First-principles data

We ran transition-state theory on optB88-vdW//r²SCAN+rVV10 on the reaction SiMe2(tBu)(NMe2) → SiMe2(tBu)* + NMe2* (SiMe2(tBu)(NMe2) = (tert-butyl)(dimethylamino)dimethylsilane) on amorphous Al2O3 film surface with an areal OH density of 7.2/nm² (1.11 nm² cell, gas at 10 Pa) (remark: r2SCAN+rVV10 missed its lab check on sticking probabilities; a lower path may exist; one patch of a glass that a learned potential made; other bonds change too; the slab has a lower form; with estimated vibrations) and found that its log10 of the net rate per site in s⁻¹ at 150 °C, for this reaction in the absence of competing ones is -15.7, its log10 of the net rate per site in s⁻¹ at 250 °C, for this reaction in the absence of competing ones is -13.4, its log10 of the net rate per site in s⁻¹ at 350 °C, for this reaction in the absence of competing ones is -11.9 and its log10 of the net rate per site in s⁻¹ at 450 °C, for this reaction in the absence of competing ones is -11.0. When the reaction O-H* + Mo(cht)(CO)3 → O-Mo(CO)3(cht·H)* (Mo(cht)(CO)3 = tricarbonyl(cycloheptatriene)molybdenum) on methylated amorphous SiO2 (a model of SiOCH), with 2.8 Si-CH3 and 1.4 OH per nm² (1.45 nm² cell, gas at 10 Pa) is calculated with transition-state theory on optB88-vdW//r²SCAN+rVV10 (remark: r2SCAN+rVV10 missed its lab check on sticking probabilities; a lower path may exist; a structure isn't fully relaxed; one patch of a glass that a learned potential made; the product can fall back, so it assumes a further step that takes 1 s; the slab may have a lower form), the log10 of the net rate per site in s⁻¹ at 150 °C, for this reaction in the absence of competing ones is -6.6, the log10 of the net rate per site in s⁻¹ at 250 °C, for this reaction in the absence of competing ones is -8.2, the log10 of the net rate per site in s⁻¹ at 350 °C, for this reaction in the absence of competing ones is -9.3 and the log10 of the net rate per site in s⁻¹ at 450 °C, for this reaction in the absence of competing ones is -10.1. We ran transition-state theory on r²SCAN+rVV10 on the reaction MeSH → CH3S* + H* (MeSH = methanethiol) on clean Ru(0001) (1.01 nm² cell, gas at 10 Pa) (remark: this method missed its lab check on sticking probabilities; with estimated vibrations) and found that its log10 of the net rate per site in s⁻¹ at 150 °C, for this reaction in the absence of competing ones is 4.6, its log10 of the net rate per site in s⁻¹ at 250 °C, for this reaction in the absence of competing ones is 4.5, its log10 of the net rate per site in s⁻¹ at 350 °C, for this reaction in the absence of competing ones is 4.5 and its log10 of the net rate per site in s⁻¹ at 450 °C, for this reaction in the absence of competing ones is 4.5. When the reaction RuO4 → RuO4* (in which the surface's Si-N bond parts) at a full inhibitor layer of 1,2,4-triazole (bound by triazole + NH2* → C2H2N3* + NH3; 3.4 per nm²) on non-crystalline Si3N4 with 4.3 surface NH2 and 4.3 surface NH per square nanometer (1.16 nm² cell, gas at 10 Pa) is calculated with transition-state theory on r²SCAN+rVV10 (remark: not checked against measurements; a structure isn't fully relaxed; from a constrained structure, not a true saddle; its edge-sharing tetrahedra may be unusually reactive; one patch of a glass that a learned potential made; the final products' energy is unknown; the slab has a lower form; with estimated vibrations), the log10 of the net rate per site in s⁻¹ at 150 °C, for this reaction in the absence of competing ones is -31.5, the log10 of the net rate per site in s⁻¹ at 250 °C, for this reaction in the absence of competing ones is -25.4 and the log10 of the net rate per site in s⁻¹ at 350 °C, for this reaction in the absence of competing ones is -21.1. When the reaction [C5H14NSi]* + Hf(OtBu)4 → OtBu* + [C5H14NSi]Hf(OtBu)3* (Hf(OtBu)4 = tetrakis(tert-butoxo)hafnium) at a full inhibitor layer of (dimethylamino)trimethylsilane (bound by SiMe3(NMe2) → SiC5H14N* + ½ H2; 2.0 per nm²) on clean W(110) (1.48 nm² cell, gas at 10 Pa) is calculated with transition-state theory on optB88-vdW//r²SCAN+rVV10 (remark: not checked against measurements; from a constrained structure, not a true saddle; the final products' energy is unknown; with estimated vibrations), the log10 of the net rate per site in s⁻¹ at 150 °C, for this reaction in the absence of competing ones is -29.2, the log10 of the net rate per site in s⁻¹ at 250 °C, for this reaction in the absence of competing ones is -25.1 and the log10 of the net rate per site in s⁻¹ at 350 °C, for this reaction in the absence of competing ones is -22.2. When the reaction [C5H7O2]* + MoOCl4 → Cl* + [C5H7O2]MoOCl3* at a full inhibitor layer of acetylacetone (enol) (bound by Hacac → C5H7O2* + ½ H2; 3.4 per nm²) on pristine (100) surface of TiN (1.78 nm² cell, gas at 10 Pa) is calculated with transition-state theory on optB88-vdW//r²SCAN+rVV10 (remark: not checked against measurements; each molecule is taken to wait as the bound ion; from a constrained structure, not a true saddle; in the adsorbed product the ligand only bridges to the surface; its electronic state is in doubt; the adsorbed precursor is ionized, so this holds only at about one per cell; the product can fall back, so it assumes a further step that takes 1 s; the top may be a constrained point on the way into the layer; with estimated vibrations), the log10 of the net rate per site in s⁻¹ at 250 °C, for this reaction in the absence of competing ones is -25.8, the log10 of the net rate per site in s⁻¹ at 400 °C, for this reaction in the absence of competing ones is -20.4 and the log10 of the net rate per site in s⁻¹ at 550 °C, for this reaction in the absence of competing ones is -17.0. We ran transition-state theory on optB88-vdW//r²SCAN+rVV10 on the reaction [C4H9S]* + Ta(NMe2)5 → NMe2* + [C4H9S]Ta(NMe2)4 (Ta(NMe2)5 = pentakis(dimethylamido)tantalum) at a full inhibitor layer of butanethiol (bound by BuSH → C4H9S* + ½ H2; 6.1 per nm²), less one molecule per cell, on bare Cu(111) (1.48 nm² cell, gas at 10 Pa) (remark: not checked against measurements; a surface atom is drawn up, over an unknown barrier; an inhibitor lifts off the surface, over an unknown barrier; from a constrained structure, not a true saddle; includes a rearrangement of the surface; the final products' energy is unknown; the top may be a constrained point on the way into the layer; with estimated vibrations) and found that its log10 of the net rate per site in s⁻¹ at 150 °C, for this reaction in the absence of competing ones is -20.0, its log10 of the net rate per site in s⁻¹ at 250 °C, for this reaction in the absence of competing ones is -16.5 and its log10 of the net rate per site in s⁻¹ at 350 °C, for this reaction in the absence of competing ones is -14.1. When the reaction hexyne → C6H10* (in which its C bonds to the surface's O; hexyne = 3-hexyne) on OH-terminated a-MoO3 (4.1 OH/nm²) as a model for molybdenum native oxide (1.46 nm² cell, gas at 10 Pa) is calculated with transition-state theory on r²SCAN+rVV10 (remark: this method missed its lab check on sticking probabilities; one patch of a glass that a learned potential made; the path was followed in a higher electronic state; with estimated vibrations), the log10 of the net rate per site in s⁻¹ at 150 °C, for this reaction in the absence of competing ones is -8.0, the log10 of the net rate per site in s⁻¹ at 250 °C, for this reaction in the absence of competing ones is -6.6, the log10 of the net rate per site in s⁻¹ at 350 °C, for this reaction in the absence of competing ones is -5.7 and the log10 of the net rate per site in s⁻¹ at 450 °C, for this reaction in the absence of competing ones is -4.9. When the reaction MoCl5 → MoCl4* + Cl* at a full inhibitor layer of bis(dimethylamino)dimethylsilane (bound by SiMe2(NMe2)2 → SiC6H17N2* + ½ H2; 2.0 per nm²) on bare Mo(110) (1.54 nm² cell, gas at 10 Pa) is calculated with transition-state theory on rev-vdW-DF2//r²SCAN+rVV10 (remark: not checked against measurements; from a constrained structure, not a true saddle; other bonds change too; the adsorbed precursor is ionized, so this holds only at about one per cell; the inhibitors move aside, over an unknown barrier; with estimated vibrations), the log10 of the net rate per site in s⁻¹ at 250 °C, for this reaction in the absence of competing ones is 4.1, the log10 of the net rate per site in s⁻¹ at 400 °C, for this reaction in the absence of competing ones is 4.1 and the log10 of the net rate per site in s⁻¹ at 550 °C, for this reaction in the absence of competing ones is 4.0. When the reaction Hf(NMe2)4 → HfC8H24N4(H)* (in which the surface's O-H bond parts, with what it took from the surface in brackets; Hf(NMe2)4 = tetrakis(dimethylamido)hafnium) at a full inhibitor layer of hexanethiol (bound by HexSH + OH* → C6H13S* + H2O; 4.2 per nm²), less one molecule per cell, on amorphous HfO2 film surface with an areal OH density of 6.7/nm² (1.19 nm² cell, gas at 10 Pa) is calculated with transition-state theory on r²SCAN+rVV10 (remark: not checked against measurements; from a constrained structure, not a true saddle; one patch of a glass that a learned potential made; the product can fall back, so it assumes a further step that takes 1 s; the reference layer relaxed to a lower form; the top may be a constrained point on the way into the layer; with estimated vibrations), the log10 of the net rate per site in s⁻¹ at 150 °C, for this reaction in the absence of competing ones is -9.7, the log10 of the net rate per site in s⁻¹ at 250 °C, for this reaction in the absence of competing ones is -11.8 and the log10 of the net rate per site in s⁻¹ at 350 °C, for this reaction in the absence of competing ones is -13.3. When the reaction Ru(PhEt)(Et-chd·H)* + H2 → Ru(Et-chd·H)(H2)* + PhEt (with the co-reactant's H-H bond parted) on noncrystalline TiO2 having OH at an areal density of 4.1 per nm², plus the surface species produced by O-H* + Ru(PhEt)(Et-chd) → O-Ru(PhEt)(Et-chd·H)* (1.46 nm² cell, gas at 10 Pa) is calculated with transition-state theory on HSE06-D3(BJ)//r²SCAN+rVV10 (remark: not checked against measurements; a lower path may exist; from a constrained structure, not a true saddle; one patch of a glass that a learned potential made; the precursor's own reaction is doubtful; with estimated vibrations), the log10 of the net rate per site in s⁻¹ at 150 °C, for this reaction in the absence of competing ones is -3.1, the log10 of the net rate per site in s⁻¹ at 250 °C, for this reaction in the absence of competing ones is -0.9, the log10 of the net rate per site in s⁻¹ at 350 °C, for this reaction in the absence of competing ones is 0.4 and the log10 of the net rate per site in s⁻¹ at 450 °C, for this reaction in the absence of competing ones is 1.2. We ran transition-state theory on rev-vdW-DF2//r²SCAN+rVV10 on the reaction SiMe3(NMe2) → SiMe3* + NMe2* (with further changes of bonds; SiMe3(NMe2) = (dimethylamino)trimethylsilane) on clean C54-TiSi2(001) (1.57 nm² cell, gas at 10 Pa) (remark: this method missed its lab check on sticking probabilities; includes a rearrangement of the surface; other bonds change too; the product can fall back, so it assumes a further step that takes 1 s; the slab has a lower form) and found that its log10 of the net rate per site in s⁻¹ at 150 °C, for this reaction in the absence of competing ones is -1.7, its log10 of the net rate per site in s⁻¹ at 250 °C, for this reaction in the absence of competing ones is -2.5, its log10 of the net rate per site in s⁻¹ at 350 °C, for this reaction in the absence of competing ones is -4.3 and its log10 of the net rate per site in s⁻¹ at 450 °C, for this reaction in the absence of competing ones is -5.7. We ran transition-state theory on rev-vdW-DF2//r²SCAN+rVV10 on the reaction Mo(NtBu)2(NMe2)2 → Mo(NtBu)2(NMe2)* + NMe2* (with further changes of bonds; Mo(NtBu)2(NMe2)2 = bis(tert-butylimido)bis(dimethylamido)molybdenum) on OH-covered Cu2O(100) (5.6 bridging OH per nm²), a model for native Cu oxide (1.43 nm² cell, gas at 10 Pa) (remark: this method missed its lab check on sticking probabilities; a lower path may exist; other bonds change too; the product can fall back, so it assumes a further step that takes 1 s; with estimated vibrations) and found that its log10 of the net rate per site in s⁻¹ at 150 °C, for this reaction in the absence of competing ones is -7.4, its log10 of the net rate per site in s⁻¹ at 250 °C, for this reaction in the absence of competing ones is -7.2, its log10 of the net rate per site in s⁻¹ at 350 °C, for this reaction in the absence of competing ones is -7.3 and its log10 of the net rate per site in s⁻¹ at 450 °C, for this reaction in the absence of competing ones is -8.8.